[DFT-PBE] GeSiCSn (P3m1, #156): formation energy = 0.42 eV per atom
[PBE+U] Na5MnSbO6 (P-31c): formation energy = -1.69 eV per atom